Relaxed structures from a DFT study of an adlayer of RhCp on Rh(100)

They can include metastable forms and reference structures, such as a clean host or a free molecule. Learned potentials proposed many of the starting structures, and made any amorphous part.

A slab (C25H25Rh85), relaxed in rev-vdW-DF2 with the first 48 atoms held:
135
Lattice="10.7803 0 0 0 10.7803 0 0 0 27.5" pbc="T T F"
Rh 0 0 6
Rh 2.695 0 6
Rh 5.39 0 6
Rh 8.085 0 6
Rh 0 2.695 6
Rh 2.695 2.695 6
Rh 5.39 2.695 6
Rh 8.085 2.695 6
Rh 0 5.39 6
Rh 2.695 5.39 6
Rh 5.39 5.39 6
Rh 8.085 5.39 6
Rh 0 8.085 6
Rh 2.695 8.085 6
Rh 5.39 8.085 6
Rh 8.085 8.085 6
Rh 1.347 1.347 7.906
Rh 4.043 1.347 7.906
Rh 6.738 1.347 7.906
Rh 9.433 1.347 7.906
Rh 1.347 4.043 7.906
Rh 4.043 4.043 7.906
Rh 6.738 4.043 7.906
Rh 9.433 4.043 7.906
Rh 1.347 6.738 7.906
Rh 4.043 6.738 7.906
Rh 6.738 6.738 7.906
Rh 9.433 6.738 7.906
Rh 1.347 9.433 7.906
Rh 4.043 9.433 7.906
Rh 6.738 9.433 7.906
Rh 9.433 9.433 7.906
Rh 0 0 9.811
Rh 2.695 0 9.811
Rh 5.39 0 9.811
Rh 8.085 0 9.811
Rh 0 2.695 9.811
Rh 2.695 2.695 9.811
Rh 5.39 2.695 9.811
Rh 8.085 2.695 9.811
Rh 0 5.39 9.811
Rh 2.695 5.39 9.811
Rh 5.39 5.39 9.811
Rh 8.085 5.39 9.811
Rh 0 8.085 9.811
Rh 2.695 8.085 9.811
Rh 5.39 8.085 9.811
Rh 8.085 8.085 9.811
Rh 1.349 1.345 11.714
Rh 4.061 1.348 11.73
Rh 6.723 1.36 11.71
Rh 9.437 1.354 11.72
Rh 1.358 4.037 11.744
Rh 4.056 4.049 11.733
Rh 6.742 4.034 11.739
Rh 9.472 4.042 11.722
Rh 1.353 6.718 11.73
Rh 6.724 6.729 11.721
Rh 9.423 6.757 11.718
Rh 1.34 9.41 11.737
Rh 4.029 9.434 11.726
Rh 6.715 9.429 11.725
Rh 9.444 9.431 11.721
Rh 4.056 6.734 11.751
Rh 8.04 0.03 13.537
Rh 8.102 5.424 13.493
Rh 5.421 2.641 13.578
Rh 2.691 2.708 13.617
Rh 8.132 2.689 13.573
Rh 2.73 5.395 13.598
Rh 0.031 5.461 13.629
Rh 2.714 8.061 13.575
Rh 5.38 8.089 13.622
Rh 8.036 8.127 13.576
Rh 2.732 10.716 13.607
Rh 5.4 10.743 13.614
Rh 10.718 10.749 13.556
Rh 0.031 2.604 13.726
Rh 5.455 5.356 13.713
Rh 10.752 8.139 13.674
C 2.287 1.392 15.166
H 2.618 0.225 15.32
Rh 9.399 4.108 15.396
H 7.448 5.144 15.407
C 10.718 6.674 15.382
Rh 9.244 9.587 15.442
H 0.218 0.638 15.497
C 0.838 1.575 15.458
H 10.64 7.879 15.453
Rh 3.974 9.314 15.528
Rh 3.969 3.934 15.573
Rh 1.275 4.186 15.575
C 6.375 4.872 15.62
H 6.718 2.633 15.87
H 8.566 6.638 15.985
C 9.515 6.111 16.07
H 2.046 6.703 16.12
C 3.097 2.118 16.192
C 6.137 3.516 16.152
C 1.089 6.2 16.187
H 5.506 6.816 16.259
C 5.55 5.744 16.424
H 6.719 10.384 16.482
H 3.967 1.58 16.568
C 0.786 2.41 16.671
H 8.773 1.352 16.764
C 7.71 10.151 16.866
C 8.805 0.29 17.009
H 1.47 8.676 16.988
C 2.118 2.733 17.085
H 3.534 6.93 17.14
C 9.925 5.32 17.188
C 2.506 8.914 17.207
H 10.69 2.5 17.315
C 5.3 3.624 17.296
C 0.61 5.381 17.261
H 7.604 7.935 17.278
C 3.601 8.001 17.263
C 8.177 8.857 17.273
C 4.893 4.99 17.427
C 3.01 10.207 17.509
C 9.932 10.337 17.502
H 2.414 0.329 17.585
C 4.785 8.746 17.56
H 5.769 8.337 17.747
C 9.542 8.976 17.663
C 4.414 10.115 17.701
H 0.131 10.746 17.732
H 5.086 0.151 17.956
H 5.052 2.826 17.994
H 9.292 5.043 18.034
H 10.174 8.163 18.017
H 2.371 3.143 18.064
H 1.173 5.139 18.165
H 4.252 5.373 18.219

A slab (C25H25Rh85), relaxed in rev-vdW-DF2 with the first 48 atoms held:
135
Lattice="10.7803 0 0 0 10.7803 0 0 0 27.5" pbc="T T F"
Rh 0 0 6
Rh 2.695 0 6
Rh 5.39 0 6
Rh 8.085 0 6
Rh 0 2.695 6
Rh 2.695 2.695 6
Rh 5.39 2.695 6
Rh 8.085 2.695 6
Rh 0 5.39 6
Rh 2.695 5.39 6
Rh 5.39 5.39 6
Rh 8.085 5.39 6
Rh 0 8.085 6
Rh 2.695 8.085 6
Rh 5.39 8.085 6
Rh 8.085 8.085 6
Rh 1.347 1.347 7.906
Rh 4.043 1.347 7.906
Rh 6.738 1.347 7.906
Rh 9.433 1.347 7.906
Rh 1.347 4.043 7.906
Rh 4.043 4.043 7.906
Rh 6.738 4.043 7.906
Rh 9.433 4.043 7.906
Rh 1.347 6.738 7.906
Rh 4.043 6.738 7.906
Rh 6.738 6.738 7.906
Rh 9.433 6.738 7.906
Rh 1.347 9.433 7.906
Rh 4.043 9.433 7.906
Rh 6.738 9.433 7.906
Rh 9.433 9.433 7.906
Rh 0 0 9.811
Rh 2.695 0 9.811
Rh 5.39 0 9.811
Rh 8.085 0 9.811
Rh 0 2.695 9.811
Rh 2.695 2.695 9.811
Rh 5.39 2.695 9.811
Rh 8.085 2.695 9.811
Rh 0 5.39 9.811
Rh 2.695 5.39 9.811
Rh 5.39 5.39 9.811
Rh 8.085 5.39 9.811
Rh 0 8.085 9.811
Rh 2.695 8.085 9.811
Rh 5.39 8.085 9.811
Rh 8.085 8.085 9.811
Rh 6.728 1.316 11.71
Rh 1.338 1.367 11.723
Rh 4.041 1.352 11.723
Rh 4.055 4.045 11.707
Rh 6.756 4.03 11.705
Rh 1.355 6.742 11.732
Rh 4.008 6.744 11.719
Rh 6.728 6.746 11.706
Rh 9.46 6.728 11.723
Rh 1.347 9.425 11.731
Rh 4.052 9.42 11.729
Rh 6.742 9.422 11.719
Rh 9.434 9.448 11.736
Rh 9.45 1.364 11.753
Rh 1.333 4.041 11.75
Rh 9.448 4.044 11.758
Rh 2.742 2.647 13.521
Rh 5.382 5.414 13.518
Rh 8.085 8.05 13.537
Rh 0.004 0.037 13.639
Rh 8.024 2.648 13.606
Rh 2.768 5.396 13.624
Rh 8.073 5.412 13.568
Rh 5.384 8.046 13.581
Rh 0.012 8.104 13.624
Rh 5.351 10.718 13.556
Rh 8.122 10.718 13.602
Rh 2.697 10.772 13.567
Rh 5.368 2.64 13.651
Rh 0.052 2.7 13.748
Rh 2.72 8.076 13.684
Rh 10.727 5.447 13.758
C 1.399 4.805 15.178
C 7.529 1.491 15.293
H 7.934 0.413 15.361
C 6.035 1.598 15.378
Rh 6.576 4.314 15.375
H 2.551 5.157 15.358
Rh 1.4 9.549 15.364
H 5.473 0.616 15.494
C 1.11 3.386 15.532
Rh 9.157 3.878 15.521
Rh 4.223 6.66 15.526
Rh 9.505 9.27 15.517
H 1.966 2.694 15.674
H 3.298 1.125 15.941
C 0.488 5.654 15.918
H 0.658 6.724 16.045
H 6.83 8.242 15.997
C 8.14 2.275 16.429
C 5.787 2.589 16.446
H 8.898 6.612 16.447
C 0.133 3.454 16.641
C 7.722 8.507 16.559
H 0.757 0.692 16.722
C 2.985 0.585 16.835
C 8.836 7.639 16.799
H 4.791 2.749 16.861
C 10.542 4.823 16.865
H 8.902 1.772 17.037
C 1.624 0.125 17.088
C 7.009 2.942 17.089
H 5.138 8.902 17.161
C 7.983 9.758 17.2
H 7.305 10.607 17.244
C 3.315 7.628 17.326
C 4.717 7.908 17.258
H 2.523 8.375 17.304
H 0.03 2.657 17.378
C 5.421 6.665 17.41
C 3.156 6.225 17.519
H 6.496 6.525 17.457
C 9.815 8.389 17.529
C 4.447 5.629 17.565
H 2.215 5.695 17.634
H 4.652 4.58 17.749
H 10.073 5.205 17.774
C 9.276 9.703 17.769
C 3.773 0.265 17.929
H 10.77 8.02 17.893
H 4.839 0.466 18.037
H 7.086 3.417 18.07
H 9.76 10.511 18.31
C 1.652 10.35 18.438
C 2.942 10.43 18.923
H 0.811 9.942 18.989
H 3.281 10.073 19.895

A slab (C25H25Rh85), relaxed in rev-vdW-DF2 with the first 48 atoms held:
135
Lattice="10.7803 0 0 0 10.7803 0 0 0 27.5" pbc="T T F"
Rh 0 0 6
Rh 2.695 0 6
Rh 5.39 0 6
Rh 8.085 0 6
Rh 0 2.695 6
Rh 2.695 2.695 6
Rh 5.39 2.695 6
Rh 8.085 2.695 6
Rh 0 5.39 6
Rh 2.695 5.39 6
Rh 5.39 5.39 6
Rh 8.085 5.39 6
Rh 0 8.085 6
Rh 2.695 8.085 6
Rh 5.39 8.085 6
Rh 8.085 8.085 6
Rh 1.347 1.347 7.906
Rh 4.043 1.347 7.906
Rh 6.738 1.347 7.906
Rh 9.433 1.347 7.906
Rh 1.347 4.043 7.906
Rh 4.043 4.043 7.906
Rh 6.738 4.043 7.906
Rh 9.433 4.043 7.906
Rh 1.347 6.738 7.906
Rh 4.043 6.738 7.906
Rh 6.738 6.738 7.906
Rh 9.433 6.738 7.906
Rh 1.347 9.433 7.906
Rh 4.043 9.433 7.906
Rh 6.738 9.433 7.906
Rh 9.433 9.433 7.906
Rh 0 0 9.811
Rh 2.695 0 9.811
Rh 5.39 0 9.811
Rh 8.085 0 9.811
Rh 0 2.695 9.811
Rh 2.695 2.695 9.811
Rh 5.39 2.695 9.811
Rh 8.085 2.695 9.811
Rh 0 5.39 9.811
Rh 2.695 5.39 9.811
Rh 5.39 5.39 9.811
Rh 8.085 5.39 9.811
Rh 0 8.085 9.811
Rh 2.695 8.085 9.811
Rh 5.39 8.085 9.811
Rh 8.085 8.085 9.811
Rh 6.733 1.345 11.712
Rh 9.415 1.325 11.688
Rh 1.371 1.35 11.735
Rh 4.045 1.382 11.746
Rh 6.738 4.029 11.71
Rh 9.436 4.046 11.703
Rh 1.359 4.059 11.747
Rh 6.715 6.735 11.728
Rh 9.426 6.762 11.709
Rh 1.356 9.426 11.729
Rh 4.039 9.439 11.714
Rh 6.764 9.433 11.702
Rh 9.44 9.443 11.694
Rh 4.008 4.066 11.803
Rh 1.357 6.718 11.78
Rh 4.027 6.734 11.771
Rh 0.008 0.027 13.545
Rh 8.104 2.667 13.501
Rh 10.749 2.655 13.506
Rh 8.115 5.387 13.518
Rh 5.425 10.746 13.519
Rh 2.731 0.059 13.59
Rh 5.367 2.647 13.626
Rh 10.685 5.343 13.571
Rh 5.417 8.122 13.578
Rh 8.125 8.131 13.596
Rh 10.728 8.114 13.623
Rh 8.093 10.769 13.591
Rh 2.654 2.697 13.747
Rh 5.411 5.339 13.653
Rh 2.806 8.141 13.693
Rh 2.479 5.399 13.93
C 1.266 7.832 15.049
H 10.477 10.691 15.21
Rh 6.837 6.843 15.318
H 5.787 3.121 15.405
Rh 4.203 1.163 15.456
Rh 0.955 3.703 15.535
C 5.712 4.261 15.459
C 1.443 6.466 15.586
Rh 4.208 6.668 15.554
Rh 9.391 9.395 15.59
C 2.168 8.717 15.738
H 0.489 5.957 15.819
H 2.046 9.801 15.783
H 7.912 4.377 15.856
C 6.947 4.856 16.037
H 6.884 0.446 16.105
H 9.728 1.74 16.285
C 4.61 4.741 16.326
H 4.969 9.344 16.327
H 3.684 4.171 16.399
C 5.94 0.569 16.634
C 2.431 6.59 16.676
C 2.895 7.941 16.742
C 4.914 10.35 16.742
C 10.41 2.436 16.767
H 1.562 1.28 16.863
H 8.993 6.843 17.02
C 1.01 2.188 17.084
C 6.596 5.696 17.15
C 10.097 3.757 17.212
H 9.129 4.24 17.153
C 9.117 7.902 17.23
H 7.009 8.72 17.242
C 5.147 5.644 17.305
C 8.08 8.897 17.322
C 5.507 1.726 17.353
C 3.836 0.148 17.489
H 6.073 2.644 17.494
H 2.501 5.884 17.5
H 0.552 8.052 17.522
C 10.364 8.537 17.491
H 3.399 8.364 17.609
C 8.709 10.147 17.615
C 1.527 3.372 17.716
C 10.114 9.918 17.707
H 8.21 0.314 17.794
C 0.473 4.318 17.806
H 2.912 10.438 17.782
C 4.22 1.462 17.875
H 0.081 10.676 17.931
H 7.259 6.028 17.951
H 2.531 3.528 18.09
H 0.536 5.316 18.233
H 4.646 5.962 18.222
H 3.644 2.122 18.511

A slab (C30H30Rh86), relaxed in rev-vdW-DF2 with the first 48 atoms held:
146
Lattice="10.7803 0 0 0 10.7803 0 0 0 27.5" pbc="T T F"
Rh 0 0 6
Rh 2.695 0 6
Rh 5.39 0 6
Rh 8.085 0 6
Rh 0 2.695 6
Rh 2.695 2.695 6
Rh 5.39 2.695 6
Rh 8.085 2.695 6
Rh 0 5.39 6
Rh 2.695 5.39 6
Rh 5.39 5.39 6
Rh 8.085 5.39 6
Rh 0 8.085 6
Rh 2.695 8.085 6
Rh 5.39 8.085 6
Rh 8.085 8.085 6
Rh 1.347 1.347 7.906
Rh 4.043 1.347 7.906
Rh 6.738 1.347 7.906
Rh 9.433 1.347 7.906
Rh 1.347 4.043 7.906
Rh 4.043 4.043 7.906
Rh 6.738 4.043 7.906
Rh 9.433 4.043 7.906
Rh 1.347 6.738 7.906
Rh 4.043 6.738 7.906
Rh 6.738 6.738 7.906
Rh 9.433 6.738 7.906
Rh 1.347 9.433 7.906
Rh 4.043 9.433 7.906
Rh 6.738 9.433 7.906
Rh 9.433 9.433 7.906
Rh 0 0 9.811
Rh 2.695 0 9.811
Rh 5.39 0 9.811
Rh 8.085 0 9.811
Rh 0 2.695 9.811
Rh 2.695 2.695 9.811
Rh 5.39 2.695 9.811
Rh 8.085 2.695 9.811
Rh 0 5.39 9.811
Rh 2.695 5.39 9.811
Rh 5.39 5.39 9.811
Rh 8.085 5.39 9.811
Rh 0 8.085 9.811
Rh 2.695 8.085 9.811
Rh 5.39 8.085 9.811
Rh 8.085 8.085 9.811
Rh 1.328 1.339 11.72
Rh 4.048 1.347 11.721
Rh 6.723 1.333 11.721
Rh 9.44 1.345 11.728
Rh 1.337 4.043 11.72
Rh 4.065 4.042 11.737
Rh 6.736 4.033 11.726
Rh 9.459 4.043 11.73
Rh 1.337 6.745 11.73
Rh 4.034 6.745 11.725
Rh 6.744 6.744 11.722
Rh 9.435 6.747 11.712
Rh 1.345 9.429 11.729
Rh 4.051 9.43 11.736
Rh 6.731 9.425 11.715
Rh 9.461 9.421 11.731
Rh 2.671 5.405 13.527
Rh 8.061 5.414 13.515
Rh 2.656 2.701 13.576
Rh 8.054 2.739 13.613
Rh 2.695 8.097 13.576
Rh 8.067 8.089 13.564
Rh 2.699 10.722 13.638
Rh 5.341 10.718 13.586
Rh 10.727 10.748 13.59
Rh 0.045 2.625 13.719
Rh 5.408 2.591 13.702
Rh 5.436 5.433 13.663
Rh 0.036 5.455 13.66
Rh 5.362 8.119 13.654
Rh 10.776 8.155 13.699
Rh 8.071 10.749 13.653
H 7.855 9.331 14.88
C 7.636 1.304 15.03
C 2.364 1.444 15.196
Rh 3.961 4.011 15.347
H 2.751 0.275 15.357
Rh 9.348 4.137 15.4
C 0.044 6.677 15.407
H 0.316 0.646 15.517
H 5.566 0.616 15.536
C 6.249 1.509 15.476
C 0.917 1.604 15.5
C 5.47 6.548 15.484
H 5.505 7.707 15.478
H 0.067 7.882 15.465
Rh 6.644 4.114 15.587
Rh 1.244 4.193 15.625
H 3.307 6.594 15.701
H 8.663 6.774 15.687
Rh 3.929 9.377 15.655
Rh 9.365 9.567 15.749
C 8.535 2.048 15.902
C 9.536 6.188 15.948
H 9.539 1.692 16.043
C 4.18 6.01 15.955
C 3.157 2.213 16.206
C 1.066 6.149 16.346
C 6.467 6.004 16.433
H 4.062 1.757 16.587
H 1.98 6.687 16.551
C 0.858 2.427 16.722
C 6.347 2.352 16.683
H 7.401 6.491 16.654
C 7.724 2.686 16.921
C 2.181 2.795 17.108
C 4.372 5.162 17.107
C 9.749 5.376 17.11
C 0.418 5.317 17.317
H 0.003 2.508 17.39
C 5.809 5.134 17.356
H 2.412 0.4 17.526
H 5.581 2.449 17.451
H 1.698 8.563 17.46
C 2.703 8.956 17.53
C 3.084 10.33 17.544
H 7.169 10.494 17.515
H 7.838 7.856 17.638
C 8.524 8.693 17.645
C 8.166 10.079 17.61
C 3.877 8.188 17.706
C 4.991 9.062 17.739
C 4.501 10.393 17.67
C 9.354 0.051 17.794
H 5.101 0.509 17.767
H 3.921 7.121 17.845
C 9.937 8.608 17.769
C 10.447 9.94 17.831
H 9.412 1.119 17.936
H 8.104 3.065 17.871
H 3.632 4.96 17.884
H 9.024 5.193 17.907
H 10.514 7.694 17.862
H 6.019 8.755 17.879
H 0.694 10.237 17.985
H 2.435 3.216 18.082
H 6.253 4.775 18.287
H 0.868 5.014 18.265

A slab (C30H30Rh86), relaxed in rev-vdW-DF2 with the first 48 atoms held:
146
Lattice="10.7803 0 0 0 10.7803 0 0 0 27.5" pbc="T T F"
Rh 0 0 6
Rh 2.695 0 6
Rh 5.39 0 6
Rh 8.085 0 6
Rh 0 2.695 6
Rh 2.695 2.695 6
Rh 5.39 2.695 6
Rh 8.085 2.695 6
Rh 0 5.39 6
Rh 2.695 5.39 6
Rh 5.39 5.39 6
Rh 8.085 5.39 6
Rh 0 8.085 6
Rh 2.695 8.085 6
Rh 5.39 8.085 6
Rh 8.085 8.085 6
Rh 1.347 1.347 7.906
Rh 4.043 1.347 7.906
Rh 6.738 1.347 7.906
Rh 9.433 1.347 7.906
Rh 1.347 4.043 7.906
Rh 4.043 4.043 7.906
Rh 6.738 4.043 7.906
Rh 9.433 4.043 7.906
Rh 1.347 6.738 7.906
Rh 4.043 6.738 7.906
Rh 6.738 6.738 7.906
Rh 9.433 6.738 7.906
Rh 1.347 9.433 7.906
Rh 4.043 9.433 7.906
Rh 6.738 9.433 7.906
Rh 9.433 9.433 7.906
Rh 0 0 9.811
Rh 2.695 0 9.811
Rh 5.39 0 9.811
Rh 8.085 0 9.811
Rh 0 2.695 9.811
Rh 2.695 2.695 9.811
Rh 5.39 2.695 9.811
Rh 8.085 2.695 9.811
Rh 0 5.39 9.811
Rh 2.695 5.39 9.811
Rh 5.39 5.39 9.811
Rh 8.085 5.39 9.811
Rh 0 8.085 9.811
Rh 2.695 8.085 9.811
Rh 5.39 8.085 9.811
Rh 8.085 8.085 9.811
Rh 1.327 1.333 11.722
Rh 4.049 1.343 11.709
Rh 6.742 1.351 11.742
Rh 9.414 1.36 11.702
Rh 1.348 4.025 11.733
Rh 6.748 4.04 11.742
Rh 4.044 4.05 11.737
Rh 9.433 4.054 11.731
Rh 1.327 6.724 11.722
Rh 4.049 6.733 11.708
Rh 6.742 6.741 11.742
Rh 9.414 6.75 11.702
Rh 1.348 9.415 11.734
Rh 4.044 9.441 11.737
Rh 6.748 9.431 11.742
Rh 9.433 9.444 11.731
Rh 5.394 0.009 13.564
Rh 8.111 0.028 13.624
Rh 10.769 0.005 13.6
Rh 2.638 2.687 13.589
Rh 8.125 2.713 13.615
Rh 10.748 2.678 13.57
Rh 2.656 5.381 13.56
Rh 5.394 5.399 13.563
Rh 8.112 5.419 13.623
Rh 10.769 5.395 13.599
Rh 2.637 8.077 13.591
Rh 8.124 8.103 13.615
Rh 10.748 8.068 13.57
Rh 2.656 10.772 13.561
Rh 5.381 2.649 13.664
Rh 5.381 8.04 13.661
H 3.129 2.193 15.325
H 3.119 7.591 15.324
C 4.248 2.427 15.411
Rh 1.273 4.047 15.407
C 4.242 7.823 15.403
Rh 1.27 9.437 15.409
Rh 6.818 1.381 15.546
Rh 6.717 4.084 15.477
Rh 6.813 6.77 15.543
Rh 6.712 9.474 15.478
H 3.954 4.585 15.658
H 3.951 9.98 15.66
C 4.608 3.758 15.923
C 4.603 9.151 15.923
H 9.251 1.159 16.101
H 9.248 6.563 16.097
C 4.875 6.86 16.343
C 4.884 1.47 16.355
H 8.451 4.172 16.447
H 8.434 9.557 16.461
H 4.447 0.507 16.579
H 1.097 1.435 16.603
H 9.729 3.035 16.57
H 4.435 5.897 16.561
H 1.07 6.825 16.599
H 9.719 8.444 16.574
C 8.516 0.954 16.891
C 1.069 2.467 16.939
C 10.707 3.328 16.913
C 8.513 6.348 16.885
C 1.053 7.857 16.937
C 10.7 8.729 16.916
C 5.408 3.632 17.103
C 8.022 4.986 17.08
C 5.401 9.017 17.102
C 8.01 10.378 17.09
C 5.617 2.207 17.33
C 5.608 7.59 17.323
C 2.164 3.222 17.445
C 0.336 4.62 17.366
C 2.157 8.6 17.442
C 0.342 10.016 17.37
H 10.491 0.102 17.524
H 10.478 5.482 17.517
H 3.159 2.84 17.64
H 3.149 8.208 17.633
C 1.729 4.553 17.668
C 1.735 9.934 17.669
H 5.494 4.386 17.884
H 5.487 9.767 17.887
H 2.341 5.371 18.044
H 2.355 10.746 18.047
C 8.555 1.558 18.191
C 8.543 6.95 18.186
H 5.99 7.164 18.249
H 6.005 1.785 18.256
H 8.93 2.548 18.426
H 8.906 7.945 18.424
C 7.763 4.825 18.468
C 7.75 10.223 18.478
H 7.384 3.928 18.95
H 7.36 9.332 18.963
C 8.079 0.641 19.133
C 8.077 6.026 19.126
H 7.987 0.824 20.204
H 7.978 6.206 20.197

A slab (C30H30Rh86), relaxed in rev-vdW-DF2 with the first 48 atoms held:
146
Lattice="10.7803 0 0 0 10.7803 0 0 0 27.5" pbc="T T F"
Rh 0 0 6
Rh 2.695 0 6
Rh 5.39 0 6
Rh 8.085 0 6
Rh 0 2.695 6
Rh 2.695 2.695 6
Rh 5.39 2.695 6
Rh 8.085 2.695 6
Rh 0 5.39 6
Rh 2.695 5.39 6
Rh 5.39 5.39 6
Rh 8.085 5.39 6
Rh 0 8.085 6
Rh 2.695 8.085 6
Rh 5.39 8.085 6
Rh 8.085 8.085 6
Rh 1.347 1.347 7.906
Rh 4.043 1.347 7.906
Rh 6.738 1.347 7.906
Rh 9.433 1.347 7.906
Rh 1.347 4.043 7.906
Rh 4.043 4.043 7.906
Rh 6.738 4.043 7.906
Rh 9.433 4.043 7.906
Rh 1.347 6.738 7.906
Rh 4.043 6.738 7.906
Rh 6.738 6.738 7.906
Rh 9.433 6.738 7.906
Rh 1.347 9.433 7.906
Rh 4.043 9.433 7.906
Rh 6.738 9.433 7.906
Rh 9.433 9.433 7.906
Rh 0 0 9.811
Rh 2.695 0 9.811
Rh 5.39 0 9.811
Rh 8.085 0 9.811
Rh 0 2.695 9.811
Rh 2.695 2.695 9.811
Rh 5.39 2.695 9.811
Rh 8.085 2.695 9.811
Rh 0 5.39 9.811
Rh 2.695 5.39 9.811
Rh 5.39 5.39 9.811
Rh 8.085 5.39 9.811
Rh 0 8.085 9.811
Rh 2.695 8.085 9.811
Rh 5.39 8.085 9.811
Rh 8.085 8.085 9.811
Rh 1.325 1.334 11.728
Rh 4.048 1.349 11.727
Rh 6.728 1.329 11.731
Rh 9.441 1.344 11.727
Rh 1.344 4.034 11.711
Rh 4.07 4.043 11.739
Rh 6.733 4.028 11.727
Rh 9.452 4.03 11.718
Rh 4.034 6.748 11.725
Rh 6.745 6.746 11.723
Rh 1.334 6.755 11.727
Rh 9.433 6.751 11.707
Rh 1.347 9.427 11.726
Rh 4.052 9.432 11.741
Rh 6.733 9.425 11.723
Rh 9.448 9.425 11.716
Rh 2.671 5.407 13.52
Rh 8.054 5.405 13.505
Rh 2.665 2.706 13.585
Rh 8.059 2.733 13.622
Rh 0.015 5.436 13.589
Rh 2.699 8.097 13.581
Rh 8.072 8.087 13.56
Rh 2.704 10.733 13.637
Rh 5.345 10.72 13.592
Rh 10.754 10.74 13.57
Rh 0.056 2.627 13.736
Rh 5.407 2.594 13.714
Rh 5.435 5.441 13.669
Rh 5.363 8.121 13.664
Rh 8.087 10.743 13.671
Rh 0.014 8.077 13.794
H 7.938 9.336 14.879
H 0.207 9.447 14.93
C 7.643 1.302 15.043
C 2.365 1.518 15.258
C 10.738 6.694 15.253
H 2.73 0.385 15.37
Rh 3.959 4.038 15.356
Rh 9.35 4.147 15.408
C 6.258 1.514 15.495
C 5.477 6.553 15.502
H 5.51 7.711 15.496
H 5.564 0.631 15.554
H 0.311 0.753 15.569
C 0.919 1.689 15.556
Rh 6.644 4.117 15.593
Rh 1.243 4.289 15.62
H 8.58 6.756 15.597
Rh 3.921 9.385 15.643
H 3.314 6.591 15.748
Rh 9.425 9.536 15.832
C 8.547 2.053 15.906
C 9.486 6.229 15.874
C 4.192 6.017 15.989
H 9.547 1.686 16.06
C 1.012 6.302 16.21
C 3.15 2.294 16.27
H 1.911 6.89 16.322
C 6.479 6.005 16.445
H 4.043 1.835 16.68
C 6.363 2.362 16.698
H 7.415 6.485 16.666
C 0.848 2.538 16.755
C 7.741 2.701 16.924
C 2.166 2.904 17.147
C 4.393 5.168 17.136
C 9.755 5.476 17.064
C 0.433 5.494 17.246
H 10.764 2.628 17.412
C 5.829 5.135 17.372
H 1.633 8.617 17.361
H 7.145 10.503 17.445
H 2.365 0.433 17.479
H 5.605 2.456 17.473
C 2.641 8.993 17.477
C 3.034 10.362 17.51
H 7.775 7.867 17.621
C 8.133 10.084 17.602
C 3.802 8.211 17.692
C 8.473 8.692 17.663
C 4.448 10.41 17.676
H 5.057 0.519 17.789
H 3.828 7.144 17.834
C 4.922 9.074 17.762
C 9.318 0.046 17.852
H 8.127 3.083 17.871
H 3.661 4.964 17.917
H 9.055 5.302 17.886
C 9.878 8.592 17.859
H 5.944 8.76 17.939
H 9.387 1.116 17.976
H 10.448 7.677 17.967
C 10.394 9.922 17.955
H 2.408 3.342 18.116
H 0.912 5.272 18.203
H 0.637 10.206 18.162
H 6.283 4.773 18.297
